Computed values

Task: estimate the r2SCAN ΔSCF on r2SCAN+rVV10 geometries result for a C atom (bonded to 2 H, O and C) of intact adsorbed EtOH on clean CoSi2(111) with the surface stacking sequence Si/Co/Si (surface coverage 0.91 nm⁻²) (remark: not checked against measurements).
Answer: core-level C 1s binding-energy shift (relative to C bonded to 2 H, O and C in gaseous EtOH, after adding the adsorbate-free surface's work function) -0.19 eV, initial-state part of the C 1s shift (relative to C bonded to 2 H, O and C in gaseous EtOH, after adding the adsorbate-free surface's work function) 2.29 eV and final-state (screening) part of the C 1s shift (relative to C bonded to 2 H, O and C in gaseous EtOH, after adding the adsorbate-free surface's work function) -2.48 eV

Q: What does r2SCAN ΔSCF give for substitutional Ta on the Si site (TaSi) in 4H-SiC (4H polytype, charge +1, on the Si site with 4 C at 1.88 to 1.89 Å, atom: C with 4 Si at 1.90 to 1.92 Å, 3.1 Å from the defect) (remark: such values missed their lab check)?
A: The carbon 1s core-electron binding energy minus its value at the same site in the defect-free lattice is 0.58 eV, the C 1s binding energy minus its site-averaged value in the defect-free lattice is 0.61 eV, the initial-state term of ΔE_B(C 1s) (defective minus perfect crystal, same site) is 0.68 eV and the final-state contribution to the C 1s core-level shift relative to the same site in the perfect crystal is -0.10 eV.

Task: estimate the transition-state theory with Eckart tunneling on PW6B95-D3(BJ)//ωB97X-D3(BJ) result for the gas-phase reaction RhH(CO)4 + HI → RhI(CO)4 + H2 (remark: the same calculation in ωB97M-V missed its lab check on rates).
Answer: log₁₀ of the rate coefficient in cm³ molecule⁻¹ s⁻¹ at 100 °C in the high-pressure limit -27.1, log₁₀ of the rate coefficient in cm³ molecule⁻¹ s⁻¹ at 200 °C in the high-pressure limit -24.1, log₁₀ of the rate coefficient in cm³ molecule⁻¹ s⁻¹ at 300 °C in the high-pressure limit -22.0 and log₁₀ of the rate coefficient in cm³ molecule⁻¹ s⁻¹ at 400 °C in the high-pressure limit -20.6

Task: estimate the DFT (r2SCAN) result for interstitial H in amorphous In-Ga-Zn oxide (In:Ga:Zn = 2:3:1) (charge -1, with H bonded to Ga at 1.89 Å, Ga at 1.97 Å, In at 1.99 Å, and 2.42 Å from the nearest O) (remark: a learned potential made the glass; this method's wavenumbers just missed their lab check).
Answer: highest harmonic vibrational frequency of H 1241 cm⁻¹ and Bader charge of H -0.51 e

Task: estimate the PBEsol on r2SCAN+rVV10 geometries result for a tetragonal PbTiO3(001) film (space group P4mm) between two short-circuited MoO2-terminated SrMoO3(001) electrodes (ferroelectric thickness 17 cation layers, PbO terminal planes, cubic perovskite SrMoO3 contacts strained to match the film, ideally abrupt interfaces, one domain) (remark: the same calculation in r2SCAN+rVV10 missed its lab check; sensitive to the k-mesh; carriers spilled into the film in r2SCAN+rVV10, so barriers and fields reflect a pinned band edge, not the interface; includes any change in the interface's bonding).
Answer: electron barrier change ΔΦ_n upon polarization switching (away from the electrode minus toward it) 0.84 eV

Q: What does DFT (r2SCAN) give for the bound Ar–vacancy pair, with the vacancy on the Al site, in NiAl in Pm-3m (remark: not checked against measurements; the small cell strains the interstitial, raising its energy; the lone vacancy reconstructs, with one Ni atom moved from its own site to a site of Al)?
A: The common logarithm of the vacancy content per matrix atom that puts half of the Ar in Ar–vacancy complexes at 100 °C is -73.8, the common logarithm of the vacancy content per matrix atom that puts half of the Ar in Ar–vacancy complexes at 400 °C is -40.4 and the common logarithm of the vacancy content per matrix atom that puts half of the Ar in Ar–vacancy complexes at 800 °C is -24.9.

Q: What does DFT-PBEsol give for the band of the rock of CH3 bonded to N (mixed with the antisymmetric N-C stretch of CH3 bonded to N; the 4th highest in wavenumber of 4 such; one mode per cell) at the reacting site before the step O-H* + O-SiMe2(NMe2)* → (O)2SiMe2* + HNMe2 (earlier: SiMe2(NMe2)2 binds at O-H and loses NMe2 as HNMe2) on a-SiO2 surface at a coverage of 4.1 OH/nm² (simulation cell of 1.5 nm²) (remark: not checked against measurements; one small patch, and a learned potential made the glass)?
A: The infrared intensity per cell for polarization perpendicular to the surface is 29 km/mol.

Task: estimate the HSE06-D3(BJ)//r2SCAN+rVV10 result for the reaction AsH3(g) → AsH2* + H* (dissociative adsorption) at two bonded surface atoms (bare Si and bare Si) on H-terminated Si(110) except at the reaction site (surface supercell of 1.25 nm²) (remark: not checked against measurements).
Answer: adsorption energy before reaction (negative if bound) -1.01 eV and energy of the product relative to the separated reactants -2.66 eV

Task: estimate the ωB97M-V//r2SCAN+rVV10 result for SiCl4 adsorbed on GaN(0001), with three Cl for every four top Ga atoms (coverage 0.95 per nm², intact) (remark: not checked against measurements; the slab has an unscreened polarization field; a bond of the surface opens).
Answer: adsorbate binding energy E_b (more negative = stronger binding) -0.41 eV

Task: estimate the scalar-relativistic r2SCAN result for the mercury–thallium neutral-atom pair in isolation (lowest electronic state identified).
Answer: highest occupied one-electron energy level at an internuclear separation of 0.45 Å -3.23 eV, highest occupied one-electron energy level at an internuclear separation of 0.5 Å -3.62 eV, highest occupied one-electron energy level at an internuclear separation of 0.6 Å -2.89 eV, highest occupied one-electron energy level at an internuclear separation of 0.7 Å -2.95 eV, highest occupied one-electron energy level at an internuclear separation of 0.8 Å -3.69 eV and highest occupied one-electron energy level at an internuclear separation of 0.9 Å -5.03 eV

Q: What does r2SCAN on HSE06 geometries give for a Si antisite on the N site (SiN) in beta-Si3N4 in P63/m (charge state 0, total spin 1/2, N site with CN = 3 (avg. N–Si 1.73 Å), point group ≈ C3h) (remark: this charge is never the stable one)?
A: The total spin population on the N atoms is 0.33 electrons and the total spin population on the Si atoms is 0.67 electrons.

Q: What does harmonic transition-state theory on r2SCAN+rVV10//rev-vdW-DF2 give for the reaction Ru(CH3)Cp(CO)* → RuCp(CO)* + CH3* on Ru(0001) (remark: the same calculation in rev-vdW-DF2 missed its lab check on barriers)?
A: The log10 k_fwd (s⁻¹) at 200 °C is 12.6, the log10 k_fwd (s⁻¹) at 300 °C is 12.7, the log10 k_fwd (s⁻¹) at 400 °C is 12.7 and the base-10 logarithm of the per-site reverse rate constant in s⁻¹ at 300 °C and unit coverages is 4.7.

Task: estimate the ωB97M-V//ωB97X-D3(BJ) result for the gas-phase dissociative electron attachment e⁻ + TiF(NMe2) → Ti(NMe2)⁻ + F (remark: not checked against measurements).
Answer: thermochemical threshold at 0 K 5.73 eV

Task: estimate the ωB97M-V/SMD//B3LYP-D4 result for the first intermediate on the reaction profile for Si-Ge bond breaking in water with NH3 as the etchant (SiGe represented by the Si(GeH3)(OH)2-GeH3 cluster) (3 further explicit waters, etchant at 1 mol/L, associative path; at this point: adduct).
Answer: Wiberg bond order (WBO) of the silicon–germanium bond to the leaving group 0.89, IAO charge on the central Si atom 1.13 e, IAO partial charge of the leaving germanium atom 0.14 e and Wiberg index of the Si–N bond just formed 0.32

Task: estimate the RPBE on r2SCAN geometries result for vacancy-mediated migration of Ag in WC in P-6m2 (on the C sublattice, in a pair with one C vacancy) (remark: not checked against measurements; the host rearranges differently round the pair and the lone vacancy).
Answer: solute–vacancy binding enthalpy at 0 K (positive when the pair is bound) 0.70 eV

Q: What does DFT (r2SCAN) give for an In atom (with a share of the trapped electrons; neighbours O at 2.08, 2.15, 2.26 and 2.31 Å; nearest metal In at 2.87 Å; 2.76 Å from the defect) at interstitial H (charge -1; as a hydroxyl; nearest metals Zn at 2.5 Å, Zn at 2.6 Å, Zn at 2.7 Å, In at 2.8 Å and Zn at 3.0 Å) in amorphous indium zinc oxide with an atomic In:Zn ratio of 1:1 (remark: not checked against measurements; a learned potential made the glass; it may ionize in a larger cell; metals trap two of the electrons, and in HSE06 such forms are almost never as stable as charge +1; includes a lasting rearrangement of the glass; without the cell's charged background, about 0.2 eV higher per unit of positive charge; with the core hole its sign may differ)?
A: The In 1s binding energy shift in the initial-state approximation, relative to the In mean in the pristine film is 0.15 eV and the In 1s BE shift (initial state only, same atom, defective minus pristine) is 0.10 eV.